We ran r²SCAN on SrLa2Mg3 in P4/mmm and found that its λ at the reflectance dip is 440 nm and its minimum reflectance of the dip is 52 %.
We ran r²SCAN on LaRh<sub>2</sub>Zn<sub>9</sub> in I4<sub>1</sub>/amd and found that its lightness (L*) is 82, its colour parameter a* is -1, its CIE b* is 3 and its CIELAB chroma is 3.